RPA@r2SCAN predicts that B4AsN3 (space group P-43m, cubic) has an excess enthalpy over a mechanical mixture of F-43m BN and F-43m BAs of 719.4 meV atom⁻¹.